VTiO$_{4}$ (P2$_{1}$, No. 4) by PBEsol -> density of states within about 0.4 eV of the Fermi level 0.435 states/eV per atom, spin polarisation near the Fermi level 83.79 %, largest spin moment on one atom 0.908 μB
GeSi$_{2}$ (Cm, No. 8), point defect As$_\text{Ge}$ (site 4 of 4), 1 in 12 by PBE -> substitution energy 0.5 eV